Computed values

r2SCAN ΔSCF on r2SCAN+rVV10 geometries run on fluorinated w-ZnO(10-10), 11.9 F nm⁻², C atom (bonded to H and 2 C; one of 5 alike) of intact adsorbed aniline, coverage 0.75 per nm² (remark: its lab check passed, but had no case like this; the surface is metastable, as it has a lower form; a bond of the surface opens) finished: E_B(C 1s) (adsorbate-free surface E_vac = 0, calibrated to one experimental line) = 290.79 eV
r2SCAN run on ZrN (Fm-3m), Zr-site Fe, rich limits set by the pure elements or spontaneous vacancies, ignoring other compounds (remark: not checked against measurements) finished: heat of solution of bulk iron at the Zr-rich limit = 3.16 eV, heat of solution of bulk iron at the N-rich limit = 0.94 eV
RPBE//rev-vdW-DF2 run on atomic H adsorbed on Si-terminated MnP-type RhSi(011) (axes b < a < c) precovered with 4.4 PF3 per nm², 1.58 nm² cell (remark: the same calculation in rev-vdW-DF2 missed its lab check on clean surfaces) finished: E_f [reference species: H2(g)] = -0.05 eV, coverage-induced change in adsorption energy from the clean surface (positive if weaker) = 0.17 eV
HSE06 on r2SCAN geometries run on amorphous In-Zn oxide (In:Zn = 1:1), O atom (bonded to 3 In and 1 Zn; 3.41 Å from the defect) at interstitial H (charge -1; as H on metal; nearest metals Zn at 1.6 Å, In at 2.0 Å, Zn at 2.4 Å, Zn at 2.7 Å and Zn at 3.1 Å) (remark: such values missed their lab check; a learned potential made the glass; usually not the lowest form at this charge; includes a lasting rearrangement of the glass; the sign means little, as η is near 1) finished: oxygen-17 quadrupolar coupling C_Q = -1.33 MHz
PBEsol run on Mn diffusion along the Σ13 (431)[-111] symmetric tilt grain boundary in fcc Cu (remark: the same calculation in r2SCAN missed its lab check) finished: excess energy of Mn on a substitutional site over the most favorable Mn configuration there = 0.00 eV, energy of the Mn–vacancy complex on Cu sites above the most stable Mn configuration there = 0.18 eV, Mn interstitial(cy) energy relative to the Mn ground-state configuration there = 0.22 eV
LDA run on tetragonal (P42/nmc) Hf0.5Zr0.5O2 with Ba on 3.12% of the cation sites and compensating vacancies on 1.56% of the O sites, clamped to the polar phase's (111) plane at +1% biaxial strain, in its own lowest orientation, one quasi-random Zr16Hf15BaO63 cell (remark: the same calculation in r2SCAN+rVV10 missed its lab check; the tetragonal cell is distorted, and is tetragonal only on average) finished: relative energy with respect to the ferroelectric Pca2_1 film = 36.3 meV per formula unit
r2SCAN run on hafnon (HfSiO4), pair made of a missing O atom and interstitial H, charge -2, C1 symmetry, local vibrational mode: the only one finished: harmonic frequency shift on replacing the defect's hydrogen with deuterium = -496.3 cm-1, harmonic frequency ratio r = ω(H)/ω(D) for deuterium substitution of the defect's hydrogen = 1.404
harmonic transition-state theory on rev-vdW-DF2 run on reaction Pt(CH3)2(CO)2* → Pt(CH2)(CH3)(CO)2* + H* on Si-terminated PtSi(011) (axes b < a < c) precovered with 2.5 H per nm², 1.58 nm² cell (remark: this method missed its lab check on clean surfaces' barriers; it may split as it lands; may be too fast, as any rise to the separated fragments isn't counted) finished: log10 of the forward rate constant in s⁻¹ at 200 °C = -0.1, log10 of the forward rate constant in s⁻¹ at 300 °C = 2.1, log10 of the forward rate constant in s⁻¹ at 400 °C = 3.6
HISS run on regular hafnium–oxygen bond near the interface of HfO2 on germanium(001), 1.8 Å into the amorphous HfO2 from interface 1, the upper (001) face of Ge against HfO2, total charge 0, reaction: among the atoms of Hf-O + H2O, a step that breaks Ge-Ge, O-Hf, O-Hf, Hf-O and O-H and forms Ge-O, Hf-O, Hf-O and O-H (remark: one path at one site in one model; an end point may not be fully relaxed; not checked against measurements) finished: relative energy of the final state (zero: separated neutral site and H2O gas molecule) = -1.47 eV
DD-PBE0 on HSE06 geometries run on h-BN, pair made of B-site Al and a B-on-N antisite defect, at the measured lattice, charge +1, spin 1/2, about Cs symmetry, nucleus: Al with 3 N at 1.77 to 1.99 Å, part of the defect, 2.19 Å from the atom with the most spin finished: Voronoi atomic spin population ρ = 0.129 electrons
PBEsol run on diffusion of the pair of substitutional Mg and a vacancy on Cu sites in bulk θ-CuAl2 (remark: not checked against measurements; the defect's lowest form includes an antisite, and might come apart; a path might leave an antisite behind) finished: migration energy barrier = 1.01 eV
optB86b-vdW on r2SCAN geometries run on MoP (P-6m2), interstitial Na (remark: not checked against measurements) finished: solution energy of Na relative to bulk Na = 7.40 eV